Calculated properties

SiF3 on the Si-terminated IrSi(011) surface (axes b < a < c) with a precoverage of 15.3 Si per nm², 1.57 nm² surface supercell | rev-vdW-DF2 (remark: this method missed its lab check on clean surfaces; the surface itself rearranges; the layer is metastable) | formation energy (gas-phase references: HF, SiH4, H2) -4.83 eV | adsorption energy penalty vs. the clean surface (positive = weaker binding) 0.24 eV
SiH3SiHSiH3 adsorbed on Si-terminated Mo3Si(110) precovered with 14.8 F per nm², 1.35 nm² cell | RPBE//rev-vdW-DF2 (remark: the same calculation in rev-vdW-DF2 missed its lab check on clean surfaces; the surface itself rearranges; the layer rearranges into a lower form than its reference; may include a further rebuilding of the surface) | formation energy with SiH4(g) and H2(g) as reference states 1.78 eV
substitutional P on an In site near the Al2O3/InP(001) interface with In-terminated InP, 3.0 Å into the InP from interface 1, the upper cation-terminated (001) face of InP against Al2O3, at a site bonded to 4 P, Fermi level at the VBM of InP, against black P and tetragonal In | r²SCAN (remark: one site in one model; includes a wider rearrangement of the stack; not checked against measurements) | defect formation energy in charge state +2 1.50 eV
adsorbed NH2NH on the rhodium (211) surface already bearing 1.7 methylcyclopentadienyl groups per square nanometer, 1.78 nm² surface supercell | optB88-vdW//rev-vdW-DF2 (remark: the same calculation in rev-vdW-DF2 missed its lab check on clean surfaces; the layer has a lower arrangement that the search missed) | formation energy with NH3(g) and H2(g) as reference states 0.50 eV
interstitial O near the interface of SiO2 on Si0.75Ge0.25(001) strained to Si, 0.8 Å into the Si0.75Ge0.25 from interface 2, bonded to 2 Si at charge 0, bonded to 2 Si at charge -2, Fermi level at the VBM of Si0.75Ge0.25, against O2 molecules | r²SCAN (remark: one site in one model; not checked against measurements) | defect formation energy in charge state 0 -4.24 eV
interstitial molecular N2 in amorphous In-Ga-Zn-O with In:Ga:Zn of 1:1:4, located by a void, where at net charge 0 it sits as N2 in molecular form, one N free of metal bonds and the other forming a 2.46 Å Zn–N bond, electron chemical potential at the CBM, referred to gaseous N2 | HSE (remark: a learned potential made the glass; not checked against measurements; without dispersion; one site in one model; includes a lasting rearrangement of the glass) | formation energy in charge state 0 1.50 eV
hydrogen interstitial close to the amorphous La2O3/amorphous SiO2 interface, 1.6 Å from interface 1 inside amorphous La2O3, coordinated by 1 La + 1 O in the +1 charge state and by 3 La in the -1 state, Fermi level at the a-La2O3 valence-band maximum, isolated H2 molecule as reference | r²SCAN (remark: one site in one model; not converged with the cell's size; its depth differs with its charge; not checked against measurements) | defect formation energy in charge state -1 2.93 eV
SiH3 on the Co/Si-terminated (100) surface of CoSi at an initial CO coverage of 3.4 nm⁻², 1.17 nm² surface supercell | optB88-vdW//rev-vdW-DF2 (remark: the same calculation in rev-vdW-DF2 missed its lab check on clean surfaces) | formation energy with SiH4(g) and H2(g) as reference states -1.15 eV | adsorption energy penalty vs. the clean surface (positive = weaker binding) -0.12 eV
atomic H adsorbed on Al/Ni-terminated NiAl(110) precovered with 1.2 iPr-amd per nm², 1.64 nm² cell, iPr-amd: N,N'-diisopropylacetamidinate | optB88-vdW//rev-vdW-DF2 (remark: the same calculation in rev-vdW-DF2 missed its lab check on clean surfaces) | formation energy relative to H2(g) -0.31 eV
interstitial O near the interface of amorphous HfO2 on amorphous Al2O3, 4.9 Å into the amorphous Al2O3 from interface 1, bonded to 2 Al + 1 O at charge 0, bonded to 3 Al at charge -2, Fermi level at the VBM of amorphous HfO2, against O2 molecules | HISS (remark: one site in one model; not converged with the cell's size; not checked against measurements) | defect formation energy in charge state 0 1.03 eV
atomic H adsorbate on the Al termination of RuAl(100) after preadsorption of Cl to an areal density of 5.6 atoms/nm², 1.07 nm² surface supercell | r2SCAN+rVV10//rev-vdW-DF2 (remark: the same calculation in rev-vdW-DF2 missed its lab check on clean surfaces; the search may have missed a lower arrangement of the layer) | formation energy relative to H2(g) -0.50 eV | adsorption energy penalty vs. the clean surface (positive = weaker binding) -0.40 eV
MoBr2 adsorbed on Br-precovered Mo(110) with 6.2 Br atoms per nm², 1.12 nm² surface supercell | rev-vdW-DF2 (remark: this method missed its lab check on clean surfaces) | formation energy relative to Mo(s), HBr(g) and H2(g) -1.32 eV | adsorption energy penalty vs. the clean surface (positive = weaker binding) 1.90 eV